Calculated properties

InLiTe<sub>4</sub>Zn<sub>2</sub> in No. 121 was studied in r2SCAN's bands fitted to HSE06's (with spin-orbit coupling), where its band gap of the bands used, in HSE06 with spin-orbit coupling equals 2.13 eV.